First-principles data

Mn5Co3B8 (space group Cm, monoclinic) was studied in r²SCAN, where its mean Mn-site bond distance (CN = 7) equals 2.164 angstrom.